Calculated properties

DD-PBE0 on HSE06 geometries run on HfSiO4 (space group I41/amd), P on Si's site next to interstitial H, charge -1, spin 1/2, about C1 symmetry, nucleus: P with 1 H at 1.40 Å and 4 O at 1.69 to 1.78 Å, part of the defect and with the most spin (remark: this charge is never the stable one) finished: Voronoi atomic spin population ρ = 0.444 electrons
r²SCAN with HSE06 band edges run on ferroelectric lithium tantalate, palladium on the lithium site (Pd_Li), Δμi = 0 for all elements, relative to the elemental phases (remark: not checked against measurements) finished: formation energy (EF = Eg/2) = 4.56 eV, defect charge state q (EF at midgap) = 1 e
harmonic transition-state theory on rev-vdW-DF2 run on reaction Co(tmeda)* → Co(CH3N(CH3)CH2CHN(CH3)CH3)* + H* on Co/Si-terminated CoSi2(110), tmeda: tetramethylethylenediamine (remark: this method missed its lab check on barriers) finished: log10(kf/s⁻¹) at 200 °C = 7.5, log10(kf/s⁻¹) at 300 °C = 8.6, log10(kf/s⁻¹) at 400 °C = 9.5, 300 °C reverse rate constant per site at unit coverages, log10(k/s⁻¹) = 5.2
HSE06 + transition-state theory with r²SCAN prefactors run on interstitial H in amorphous In-Ga-O with an In/Ga atomic ratio of 1/1, model 5 (180 atoms/cell) (remark: a learned potential made the glass; the activation energy is too high, to judge by measurements) finished: base-10 logarithm of the defect diffusivity in cm²/s at 100 °C in the +1 charge state = -17.9, base-10 logarithm of the defect diffusivity in cm²/s at 200 °C in the +1 charge state = -14.3, base-10 logarithm of the defect diffusivity in cm²/s at 300 °C in the +1 charge state = -11.9, base-10 logarithm of the defect diffusivity in cm²/s at 400 °C in the +1 charge state = -10.2
RPBE run on Ge diffusion in bulk hcp Ru (remark: the same calculation in r2SCAN missed its lab check) finished: sum of migration energy and any defect formation energy = 4.16 eV
r²SCAN on HSE06 geometries run on tetragonal strontium titanate (space group I4/mcm), palladium on the titanium site (Pd_Ti), charge -1, spin 1/2, about C1 symmetry, nucleus: O with 1 Ti at 1.88 Å, 1 Pd at 2.01 Å and 4 Sr at 2.67 to 2.86 Å, 2.01 Å from the atom with the most spin (remark: some of the distortion may be the host's own) finished: eQV_zz/h at the ¹⁷O nucleus = -4.93 MHz, Voronoi atomic spin population ρ = 0.017 electrons
rev-vdW-DF2 run on hydroxylated (-111) surface of monoclinic HfO2 with 2.3 terminal OH/nm² and 2.3 bridging OH/nm², band of the antisymmetric Hf-O stretch of O bonded to two Hf and Mo (one mode per cell) at the reacting site before the step O-MoF5* + H2O → O-MoF4(OH)* + HF (earlier: MoF6 binds at O-H and loses F as HF), 1.3 nm² surface cell (remark: not checked against measurements; other bonds also changed, which the equation doesn't show) finished: absolute IR intensity A per cell (E-field perpendicular to the surface) = 6.4 km/mol
PBEsol ΔSCF on r²SCAN+rVV10 geometries run on AlN (10-10) face with all top aluminum sites singly occupied by OH and all top nitrogen sites singly occupied by hydrogen, C atom (in C2H6In; bonded to 3 H and In; one of 2 alike) of the adsorbed product of the step O-H* + InMe3 → O-InMe2* + CH4, coverage 1.08 × 10¹⁴ cm⁻² (remark: not checked against measurements; the surface is metastable, as it has a lower form; the product may have lower forms) finished: ΔEB(C 1s) relative to gas-phase TMIn (C bound to 3 H and In) = -0.87 eV
HSE06 ΔSCF on r²SCAN geometries run on HfZrO4 (space group Pc), La on Hf's site next to interstitial H, polar orthorhombic phase, Hf and Zr in alternate (001) planes, charge -2, atom: Hf with 7 O at 2.10 to 2.30 Å and 1 H at 2.15 Å, 2.2 Å from the defect (remark: such values missed their lab check, which had only other elements; the frozen core may make Hf's shifts 10 to 20% too large) finished: Hf 4f core-level shift relative to the perfect crystal = -0.29 eV
ωB97M-V//r²SCAN+rVV10 run on ZrCp(NMe2)3 adsorbed on amorphous Al2O3 with 7.2 F per nm², molecularly adsorbed at 0.45 per nm² (remark: not checked against measurements; one small patch, and a learned potential made the glass; the surface is metastable, as it has a lower form; a bond of the surface opens) finished: adsorption energy E_ads (negative = exothermic) = -2.54 eV
r²SCAN+rVV10 run on bare Ta(110), reaction Me* + H* → CH4 (ligand's removal by adsorbed hydrogen; following CH4 → Me* + H*), 1.23 nm² cell (remark: not checked against measurements) finished: net reaction energy to the desorbed, separated products = 1.72 eV, energy of reaction to the adsorbed products (desorption not included) = 1.60 eV, desorption energy of the gaseous product = 0.12 eV
LAK on r²SCAN geometries run on amorphous Ga-Zn oxide (Ga:Zn = 5:1), Ga atom (bonded to 5 O; to 4 O without the defect; 1.83 Å from the defect) at an O vacancy with one H 3.9 Å away (charge +1; as H on metal; the missing O was bonded to 3 Ga; the metals nearest to the vacant site are Ga at 1.8 Å, Ga at 2.1 Å, Ga at 2.4 Å, Ga at 2.9 Å and Ga at 3.2 Å) (remark: such values missed their lab check; a learned potential made the glass) finished: nuclear quadrupole coupling constant C_Q of ⁷¹Ga = -11.4 MHz